First-principles data

| Crystal | Case | Method | Remark | Defect transition level (0/-2) above E$_V$ of Si$_{0.75}$Ge$_{0.25}$ [eV] |
|---|---|---|---|---|
| a Si vacancy near the interface of SiO2 on relaxed Si0.75Ge0.25(001) | 3.8 Å into the Si0.75Ge0.25 from interface 1, at a site bonded to 1 Ge + 3 Si | TASK | one site in one model; one charge is only metastable; includes a wider rearrangement of the stack; the carrier is trapped on other atoms nearby; its rebonding leaves an atom further out short of a bond; the defect moves or rebonds away from this site; the same calculation in HSE06 missed its lab check | 1.00 |